DFT results

orthorhombic CuAsSe2 in Pna21; DFT-r2SCAN; average volume per atom: 23.8 Å^3/atom
monoclinic Zn2PtCa8 in C2/m; DFT-r2SCAN; average volume per atom: 30.7 Å^3/atom
tetragonal In4RhSc5 in P4/mmm; DFT-r2SCAN; average volume per atom: 21.2 Å^3/atom
triclinic C17H13F3O2S in P-1; r2SCAN+rVV10; average volume per atom: 10.4 Å^3/atom
monoclinic Ti8CO3 in C2/m; DFT-r2SCAN; average volume per atom: 12.3 Å^3/atom
tetragonal TaAlCa2O6 in I4/m; DFT-r2SCAN; average volume per atom: 11.1 Å^3/atom
orthorhombic WTa5As2 in Immm; DFT-r2SCAN; average volume per atom: 17.7 Å^3/atom
orthorhombic Pt2Ca3P3 in Cmcm; DFT-r2SCAN; average volume per atom: 20.3 Å^3/atom